Calculated properties

Crystal, Case, Theory, Remark, d_min(C_ads-Ti_surf) [Å], d_min(Si_ads-Ti_surf) [Å], d_min(N_ads-Ti_surf) [Å], d_min(H_ads-Ti_surf) [Å], Largest-magnitude change in Si-H bond length on adsorption (signed) [Å], Largest-magnitude change in Si-N bond length on adsorption (signed) [Å]
"SiH2(NEt2)2 adsorbed on bare TiN(111), ending in Ti", associative (non-dissociative) adsorption at 0.68 nm⁻², r²SCAN+rVV10, "the slab's magnetism is unchecked; the slab's magnetism is probably much exaggerated; at best metastable, as a reacted form is lower in r2SCAN+rVV10", 2.73, 2.53, 2.28, 1.83, 0.186, 0.154